We ran r2SCAN on InAlO3 [Pm-3m] and found that its a-axis length is 3.667 Å, its mass density is 6.394 g/cm³ and its mean NN distance is 1.985 Å.